r²SCAN predicts that Ti2Fe (I4/mmm) (+1.5% biaxial strain in the (110) plane, other dimensions held) has a mean distance to the closest neighbouring atom of 2.564 angstrom, a shortest center-to-vertex distance in the Fe coordination polyhedron of 2.564 angstrom and a d_max from Fe to its first coordination shell of 2.590 angstrom.
HSE06 predicts that Bi2Ge2O7 (Fd-3m) (on the lattice of Bi2Sn2O7) has a mean distance to the closest neighbouring atom of 2.096 angstrom and an average of the 6 shortest interatomic distances from the Ge site of 2.020 angstrom.
r²SCAN gives ordered Sn0.5Ge2.5Pb (Pmm2, orthorhombic) (uniaxially strained by -2.25% along [001], zero transverse strain) a mean distance to the closest neighbouring atom of 2.557 angstrom, a shortest center-to-vertex distance in the Pb coordination polyhedron of 2.684 angstrom and a d_max from Pb to its first coordination shell of 2.836 angstrom.
HSE06 predicts that Y2NiO4 (I4/mmm, tetragonal) (in the unit cell of La2NiO4) has a mean distance to the closest neighbouring atom of 2.097 angstrom and an average of the 9 shortest interatomic distances from the Y site of 2.641 angstrom.
r2SCAN+D3(BJ) gives C8O4S2 (Pnnm, orthorhombic) (in the unit cell of C8O4Se2) a mean distance to the closest neighbouring atom of 1.324 angstrom and an average of the 2 shortest interatomic distances from the S site of 1.728 angstrom.
PBEsol gives Mg2ScPd9 (R-3m, rhombohedral) (in the unit cell of Mg2ScNi9) a mean distance to the closest neighbouring atom of 2.433 angstrom and an average first-shell bond length around the Pd site of 2.383 angstrom.
rVV10 predicts that C7H13ClN2O5 (P2_1/c, monoclinic) (under +2.4% shear between [001] and [010]) has a mean distance to the closest neighbouring atom of 1.196 angstrom, a shortest center-to-vertex distance in the C coordination polyhedron of 1.090 angstrom and a d_max from C to its first coordination shell of 1.161 angstrom.
r²SCAN gives Si3P4 (P-43m, cubic) (in the unit cell of Si3As4) a mean distance to the closest neighbouring atom of 2.353 angstrom and an average of the 3 shortest interatomic distances from the P site of 2.353 angstrom.
r2SCAN+D3(BJ) predicts that HfTiVS6 (P3m1, trigonal) (in the unit cell of HfTiVSe6) has a mean distance to the closest neighbouring atom of 2.479 angstrom and an average of the 3 shortest interatomic distances from the S site of 2.479 angstrom.
r²SCAN predicts that ordered CdS0.8Se0.2 (R3m, rhombohedral) ((0001) biaxial strain, ε_∥ = +1%, ε_⊥ = 0) has a mean distance to the closest neighbouring atom of 2.571 angstrom, a shortest center-to-vertex distance in the S coordination polyhedron of 2.557 angstrom and a d_max from S to its first coordination shell of 2.577 angstrom.
r²SCAN predicts that ZnAsP (P3m1, trigonal) (in the unit cell of ZnSbP) has a mean distance to the closest neighbouring atom of 2.610 angstrom and an average of the 6 shortest interatomic distances from the As site of 2.737 angstrom.
HSE06+D3 predicts that Cd2Al2Se3Te2 (P-3m1, trigonal) ((0001) biaxial strain, ε_∥ = +3%, ε_⊥ = 0) has a mean distance to the closest neighbouring atom of 2.572 angstrom, a shortest center-to-vertex distance in the Al coordination polyhedron of 2.305 angstrom and a d_max from Al to its first coordination shell of 2.305 angstrom.
r²SCAN predicts that ScCuAl4Ge2 (R-3m, rhombohedral) (under +1.2% shear between [0001] and [11-20]) has a mean distance to the closest neighbouring atom of 2.512 angstrom, a shortest center-to-vertex distance in the Al coordination polyhedron of 2.434 angstrom and a d_max from Al to its first coordination shell of 2.927 angstrom.
r²SCAN gives Hf8Ir4As3P (Cm, monoclinic) (in the unit cell of Hf8Ni4As3P) a mean distance to the closest neighbouring atom of 2.550 angstrom and an average of the 9 shortest interatomic distances from the Ir site of 2.685 angstrom.
HSE06 predicts that Mg4ZnS5 (R3m) (+1.5% uniaxial strain along [11-20], other dimensions held) has a mean distance to the closest neighbouring atom of 2.424 angstrom, a shortest center-to-vertex distance in the S coordination polyhedron of 2.356 angstrom and a d_max from S to its first coordination shell of 2.460 angstrom.
r2SCAN+rVV10 predicts that PbGe5Se8 (C2/m, monoclinic) (in the unit cell of Sn5PbSe8) has a mean distance to the closest neighbouring atom of 2.631 angstrom and an average of the 6 shortest interatomic distances from the Ge site of 2.830 angstrom.
r²SCAN predicts that CdTiVO4 (Cm) (on the lattice of MnTiVO4) has a mean distance to the closest neighbouring atom of 1.972 angstrom and an average of the 3 shortest interatomic distances from the Cd site of 2.064 angstrom.
r²SCAN predicts that Mg6CuGa (Amm2) (+2.25% shear strain between [100] and [010]) has a mean distance to the closest neighbouring atom of 2.934 angstrom, a shortest center-to-vertex distance in the Ga coordination polyhedron of 2.953 angstrom and a d_max from Ga to its first coordination shell of 3.120 angstrom.
r²SCAN predicts that Ta3Ru4Zn (R-3m, rhombohedral) (in the unit cell of V3Ru4Zn) has a mean distance to the closest neighbouring atom of 2.545 angstrom and an average first-shell bond length around the Ta site of 2.716 angstrom.
HSE06 gives BePbHgSe3 (Cm, monoclinic) (in the unit cell of BeCdHgSe3) a mean distance to the closest neighbouring atom of 2.343 angstrom and an average of the 4 shortest interatomic distances from the Pb site of 2.861 angstrom.
r²SCAN predicts that B20 CoSi (uniaxially strained by +2% along [111], zero transverse strain) has a mean distance to the closest neighbouring atom of 2.304 angstrom, a shortest center-to-vertex distance in the Si coordination polyhedron of 2.297 angstrom and a d_max from Si to its first coordination shell of 2.762 angstrom.
HSE06 gives SrSc2TiO6 (P4/mmm, tetragonal) (in the unit cell of SrSc2HfO6) a mean distance to the closest neighbouring atom of 2.119 angstrom and an average of the 12 shortest interatomic distances from the Ti site of 2.602 angstrom.
r²SCAN gives anti-rutile Ti2N (under +3% shear between [110] and [001]) a mean distance to the closest neighbouring atom of 2.060 angstrom, a shortest center-to-vertex distance in the N coordination polyhedron of 2.048 angstrom and a d_max from N to its first coordination shell of 2.096 angstrom.
r²SCAN gives La2YNi9 (R-3m, rhombohedral) (under +2.25% shear between [0001] and [1-100]) a mean distance to the closest neighbouring atom of 2.536 angstrom, a shortest center-to-vertex distance in the Ni coordination polyhedron of 2.399 angstrom and a d_max from Ni to its first coordination shell of 2.631 angstrom.
r²SCAN gives a two-dimensional structure of CdF2 a mean distance to the closest neighbouring atom of 2.256 angstrom, a geometric thickness (center to center of the outermost atoms) of 1.970 angstrom, a unit-cell edge length a of 3.515 angstrom and an average of the 3 shortest interatomic distances from the F site of 2.256 angstrom.
PBEsol gives SiO2 (P4_2/mnm, tetragonal) (in the unit cell of GeO2) a mean distance to the closest neighbouring atom of 1.863 angstrom and an average of the 6 shortest interatomic distances from the Si site of 1.893 angstrom.
r²SCAN predicts that VNi5 (Cmmm, orthorhombic) (uniaxially strained by +3% along [001], zero transverse strain) has a mean distance to the closest neighbouring atom of 2.449 angstrom, a shortest center-to-vertex distance in the Ni coordination polyhedron of 2.435 angstrom and a d_max from Ni to its first coordination shell of 2.541 angstrom.
r²SCAN gives V2WMn2 (R-3m, rhombohedral) (in the unit cell of V2WMo2) (remark: doubtful) a mean distance to the closest neighbouring atom of 2.621 angstrom and an average of the 8 shortest interatomic distances from the Mn site of 2.686 angstrom.
r²SCAN gives Ga2SbP2As (Pmm2) (on the lattice of Ga2AlP2As) a mean distance to the closest neighbouring atom of 2.336 angstrom and an average of the 4 shortest interatomic distances from the Sb site of 2.589 angstrom.
r²SCAN gives Cs4Li3AgTi2Te8 (C2, monoclinic) ((001) biaxial strain, ε_∥ = +2%, ε_⊥ = 0) a mean distance to the closest neighbouring atom of 2.962 angstrom, a shortest center-to-vertex distance in the Te coordination polyhedron of 2.624 angstrom and a d_max from Te to its first coordination shell of 2.844 angstrom.
PBEsol predicts that Mn3Si (Fm-3m, cubic) ((001) biaxial strain, ε_∥ = +1%, ε_⊥ = 0) (remark: doubtful) has a mean distance to the closest neighbouring atom of 2.426 angstrom, a shortest center-to-vertex distance in the Mn coordination polyhedron of 2.426 angstrom and a d_max from Mn to its first coordination shell of 2.426 angstrom.
PBEsol predicts that CrFe5Pt (R3m, rhombohedral) (in the unit cell of CrFe5Ni) has a mean distance to the closest neighbouring atom of 2.375 angstrom and an average of the 12 shortest interatomic distances from the Pt site of 2.528 angstrom.